Calculated properties

compound	space group	method	result
Sc2ZrCo4Ge4	Immm	r²SCAN	states at the Fermi level per eV per atom of its element (Sc 3d) 0.33; states at the Fermi level per eV per atom of its element (Zr 4d) 0.84; states at the Fermi level per eV per atom of its element (Co 3d) 0.85; states at the Fermi level per eV per atom of its element (Ge 4s) 0.014; states at the Fermi level per eV per atom of its element (Ge 4p) 0.17
LiTl$_4$Pa$_3$Se$_8$	R$\bar{3}$m, no. 166	r²SCAN+rVV10	states at Fermi level with spin-orbit coupling 0.37 per eV per atom